Calculated properties

Crystal & Space group & System & Theory & Remark & Result \\
\hline
amorphous InGaZnO_x (In/Ga/Zn molar ratio 3/1/1) & - & O atom (neighbours In at 2.01 Å (which has 5 O), In at 2.04 Å (3 O), In at 2.11 Å (6 O); 2.74 Å from the defect) at an O vacancy holding one H (charge 0; as H on metal; the missing O was bonded to 4 In; nearest metals In at 2.1 Å, In at 2.1 Å, In at 2.6 Å, In at 2.6 Å and In at 2.9 Å) & r2SCAN & not checked against measurements; a learned potential made the glass; it may ionize in a larger cell; this form is never the stable one in HSE06 & isotropic ¹⁷O hyperfine coupling -25.8 MHz; principal ¹⁷O hyperfine value (smallest in size) -13.3 MHz; principal ¹⁷O hyperfine value (middle in size) -13.7 MHz; principal ¹⁷O hyperfine value (largest in size) -50.6 MHz \\
the gas-phase dissociative electron attachment e⁻ + RuCp(allyl)(CO) → RuCp(CO) + allyl⁻ & - & - & r2SCAN-D4//ωB97X-D3(BJ) & not checked against measurements & thermochemical threshold energy at 0 K 3.11 eV \\
aluminum nitride & - & nitrogen self-interstitial, charge +1, spin 1, about Cs symmetry, nucleus: N with 1 N at 1.27 Å and 2 Al at 1.90 to 1.92 Å, part of the defect and with the most spin, mean of 2 alike & DD-PBE0 on HSE06 geometries & - & isotropic ¹⁴N hyperfine coupling a 9.60 MHz; axial ¹⁴N hyperfine coupling b (A∥ = a + 2b) 12.6 MHz; quadrupole coupling eQVzz/h of ¹⁴N -1.59 MHz; net spin on the atom (in its Voronoi cell) 0.819 electrons \\
isolated system of one neutral zirconium atom and one neutral tellurium atom & - & lowest electronic state obtained, classical binary collision, repulsive part of the potential only, tellurium on zirconium at rest, incident energy in the lab frame & scalar-relativistic r2SCAN & not checked against measurements & nuclear stopping cross section (at 240 eV) 657 eV Å²; nuclear stopping cross section (at 720 eV) 1220 eV Å²; nuclear stopping cross section (at 2399 eV) 2210 eV Å²; nuclear stopping cross section (at 7196 eV) 3550 eV Å² \\
the reaction Ta(NH2)I* → Ta(NH2)* + I* on N-terminated ε-TaN(10-11) & - & - & harmonic transition-state theory on optB88-vdW//rev-vdW-DF2 & the same calculation in rev-vdW-DF2 missed its lab check on barriers & log10 of the forward rate constant in s⁻¹ (200 °C) 11.3; log10 of the forward rate constant in s⁻¹ (300 °C) 11.5; log10 of the forward rate constant in s⁻¹ (400 °C) 11.7; log10 of the backward rate constant in s⁻¹ (300 °C, per site at unit coverages) 11.6 \\
zinc-blende InP & F-43m & vacancy of In, charge -1, spin 1, about C2v symmetry, nucleus: P with 4 In at 2.56 to 2.57 Å, 4.08 Å from the atom with the most spin, mean of 2 alike & DD-PBE0 on HSE06 geometries & a lower, rearranged state exists; the ground state is unsure; the isotropic part lacks core polarization & isotropic ³¹P hyperfine coupling a 12.8 MHz; axial ³¹P hyperfine coupling b (A∥ = a + 2b) 8.25 MHz \\
hydroxylated monoclinic HfO2(-111) surface with terminal and bridging OH densities of 2.3 and 2.3 nm⁻², respectively & - & reaction O-H* + SiH3(NSi2H6) → O-SiH3* + disilazane (first ligand exchange), 1.31 nm² surface cell & RPBE//r2SCAN+rVV10 & not checked against measurements; a more strongly bound state lies off this path & adsorption energy before reaction (negative if bound) 0.29 eV \\
O atom loss from gaseous NiOBr to form NiBr & - & - & CCSD(T)//ωB97X-D3(BJ) & not checked against measurements & bond dissociation energy at 0 K 3.45 eV \\
amorphous Si2N2O (1.7 NH2/nm², 3.4 OH/nm², 3.4 NH/nm²) & - & reaction SiCl4 → SiCl3* + Cl*, 1.18 nm² periodic slab, gas held at 10 Pa & transition-state theory on r2SCAN+rVV10 & this method missed its lab check on sticking probabilities; its edge-sharing tetrahedra may be unusually reactive; one patch of a glass that a learned potential made; the slab has a lower form; with estimated vibrations & log10 of the prefactor of the reaction from the adsorbed state in s⁻¹ (250 °C) 10.6; log10 of the rate constant of the reaction from the adsorbed state in s⁻¹ (250 °C) 5.4 \\
amorphous InGaZnO_x (In/Ga/Zn molar ratio 5/1/3) & - & In atom (bonded to 6 O at 2.16 to 2.40 Å), defect-free, melt-quenched sample 1 & r2SCAN & such values missed their lab check, which had only other elements; a learned potential made the glass & quadrupole coupling C_Q of ¹¹⁵In 157 MHz; field-gradient asymmetry η 0.54 \\
SiH3⁻ formation via In atom loss upon electron attachment to gas-phase In(SiH3) & - & - & PBE0-D3(BJ)//ωB97X-D3(BJ) & not checked against measurements & thermochemical threshold energy at 0 K 0.71 eV \\
AbC BcA-stacked parallel ZrSe2 bilayer & - & site letters run upward through the stack, cations lowercase and anions uppercase & rev-vdW-DF2 & not checked against measurements & interlayer shear mode of rigid layers 9.1 cm-1; interlayer breathing mode of rigid layers 31.0 cm-1 \\
HF-induced Si–C bond scission in SiF3–CH3 (low-k OSG cluster model) in water & - & microsolvated by 4 extra waters, 1 mol/L etchant, associative route & DLPNO-CCSD(T)/CBS//B3LYP-D4 plus ωB97M-V/SMD solvation & this method missed its lab check & Gibbs energy barrier at 25 °C (largest rise from the reactants or any minimum reached first) 149.1 kJ/mol; log10 of the Eyring rate per bond in s⁻¹ (25 °C, 1 mol/L of etchant) -13.3 \\
CHF3 adsorbed on bare Ti(0001) & - & coverage 0.84 per nm², intact & r2SCAN+rVV10 & the slab's magnetism is unchecked; the slab's magnetism is probably much exaggerated & deformation energy of the surface 0.03 eV; deformation energy of the adsorbate 0.02 eV; interaction energy of the deformed adsorbate and surface -0.25 eV; nonlocal dispersion term of the adsorption energy -0.15 eV; zero-point energy change on adsorption 0.01 eV; highest harmonic wavenumber of the adsorbate 3082 cm-1 \\
a-InGaZnO (In:Ga:Zn = 2:1:3) with one O atom replaced by F & - & charge state +1, fluoride ion, bond lengths F–Zn 2.09 Å, F–In 2.29 and 2.31 Å & r2SCAN & a learned potential made the glass & highest harmonic wavenumber of the defect's atoms, with the host held 293 cm-1; Bader charge of that F -0.80 e \\
4-layer stack of BN in Ab Bc Ab Bc stacking & - & site letters run upward through the stack, cations lowercase and anions uppercase & HSE06 on r2SCAN+rVV10 geometries & not checked against measurements & share of the conduction band minimum on layer 1 from the bottom 9 %; share of the conduction band minimum on layer 2 from the bottom 46 %; share of the conduction band minimum on layer 3 from the bottom 31 %; share of the conduction band minimum on layer 4 from the bottom 14 % \\
dried a-SiO2 with strained, exposed Si atoms and 1.4 free OH groups per nm² & - & surface Si atom (bonded to 4 O, and to Cl of the adsorbate; 1.5 Å below the adsorbate-free surface's top heavy atom) beside intact adsorbed AlMe2Cl, at a coverage of 0.69/nm² & HSE06 ΔSCF on r2SCAN+rVV10 geometries & its lab check passed, but had no case like this; one small patch, and a learned potential made the glass; the surface is metastable, as it has a lower form; at best metastable, as a reacted form is lower & core-level Si 2p3/2 binding energy (from the vacuum level of the adsorbate-free surface, calibrated to one measured line) 109.95 eV; core-level Si 2p3/2 binding-energy shift (relative to the substrate's own line) 1.10 eV \\
molybdenum & Im-3m & Cr on Mo's site at the coherent twin boundary on (112) & r2SCAN & not checked against measurements; the guest's magnetic state differs between sites & segregation energy (on the site nearest the fault plane, negative if bound) -0.015 eV; segregation energy (on the lowest site near the fault, negative if bound) -0.062 eV \\
Ru adatom on a free-standing 1T-HfS2 monolayer with a nearest-neighbour S divacancy across the layer, one vacancy in the top and one in the bottom face & - & adsorption site, 46-atom periodic sheet & r2SCAN+rVV10 & - & highest filled level relative to the vacuum (on the atom's side) -5.98 eV; lowest empty level relative to the vacuum (on the atom's side) -4.88 eV \\
the gas-phase reaction HfCl3(OAc) → HfCl3 + OAc & - & - & ωB97M(2)//PBE0-D3(BJ) & not checked against measurements & bond dissociation enthalpy at 298 K 550.5 kJ/mol \\
diamond cubic Si & Fd-3m & B on Si's site next to interstitial Na, charge 0, atom: Si with 1 B at 2.18 Å, 3 Si at 2.36 to 2.49 Å and 1 Na at 2.67 Å, 2.2 Å from the defect & r2SCAN ΔSCF & such values missed their lab check; one k-point can split like atoms by about 0.3 eV; the frozen core may make Si's shifts 10 to 20% too large & core-level Si 2p binding-energy shift (relative to the perfect crystal) 0.07 eV; initial-state part of the Si 2p shift (relative to the perfect crystal) 0.09 eV; final-state (screening) part of the Si 2p shift (relative to the perfect crystal) -0.02 eV \\
Ru(0001) with 1.0×10¹⁴ F/cm² on its terrace & - & etch step *Ru + *F → RuF(g) (the Ru is an adatom, and takes F from the terrace), 1.01 nm² surface cell & transition-state theory on RPBE//r2SCAN+rVV10 & not checked against measurements; its electronic state is in doubt; the products lie above the transition state; the saddle may be that of another motion & log10 of the rate constant of crossing the barrier in s⁻¹ (25 °C) 11.3; log10 of the rate constant of crossing the barrier in s⁻¹ (250 °C) 12.0; log10 of the rate constant of crossing the barrier in s⁻¹ (600 °C) 12.3 \\
SiH3N(CH3)2* → N(CH3)2* + SiH3* on Si-terminated NbSi2(10-12) & - & - & harmonic transition-state theory on optB88-vdW//rev-vdW-DF2 & the same calculation in rev-vdW-DF2 missed its lab check on barriers; the saddle has no imaginary mode on a rigid slab; it probably has a faster way to split & log10 of the forward rate constant in s⁻¹ (200 °C) 10.1; log10 of the forward rate constant in s⁻¹ (300 °C) 10.7; log10 of the forward rate constant in s⁻¹ (400 °C) 11.0; log10 of the backward rate constant in s⁻¹ (300 °C, per site at unit coverages) 6.8; log10 of the reaction probability per collision from the gas (300 °C) 0.0 \\
bare NiSi(010), in the setting Pnma, whose b is the shortest axis & - & surface Si atom (bonded to 4 Ni and Si, and to Cl of the adsorbate; level with the adsorbate-free surface's top heavy atom; one of 3 alike) beside reacted GeCl4 (split into Cl3Ge (on Ni and Si) and Cl (on Si)), coverage 0.89 per nm² & PBEsol ΔSCF on r2SCAN+rVV10 geometries & its lab check passed, but had no case like this; the thin slab distorts; the surface is metastable, as it has a lower form; other products may be lower & core-level Si 2p3/2 binding energy (from the Fermi level, calibrated to one measured line) 100.08 eV; core-level Si 2p3/2 binding-energy shift (relative to the substrate's own line) 0.31 eV \\